Magnesium substituting for yttrium (Mg(Y)) in CuY3GeS7 (P6_3) was studied in HSE06 (remark: further charges may be stable), where its transition level above valence band (0/-1) equals 0.52 eV and its transition level below conduction band (0/-1) equals 2.34 eV.